Calculations on the Zr–vacancy complex (Zr_Hf–v_O) in monoclinic HfO₂ (charge +1, spin 1/2, on the O site with 3 Hf at a mean 2.08 Å, about C1 symmetry, nucleus: O with 4 Hf at 2.10 to 2.29 Å, 6.01 Å from the atom with the most spin) with r2SCAN on HSE06 geometries (remark: in a test radical the isotropic part was over 25% off the all-electron value) yield a ¹⁷O A_iso of -13.6 MHz and an anisotropic ¹⁷O hyperfine coupling constant b (A∥ = a + 2b) of -1.51 MHz.

With r2SCAN+rVV10, we obtain for the band of the O-H stretch of hydrogen-bonded OH bonded to Si (the lower in wavenumber of 2 such; one mode per cell) at the reacting site after the step O-H* + O-Hf(OH)3* → (O)2Hf(OH)2* + H2O (earlier: HfCl4 binds at O-H and loses Cl as HCl, then H2O replaces the grafted group's Cl with OH, releasing HCl (three times)) on amorphous SiO₂ with 4.1 OH/nm² (1.5 nm² surface cell) (remark: one small patch, and a learned potential made the glass; the product may have lower forms) a d_avg of the bonds involved in the stretching mode of 0.988 angstrom, a Cartesian interatomic force constant along the bond of 36.8 eV/Å² and a H-bond contact distance between H and O of 1.64 angstrom.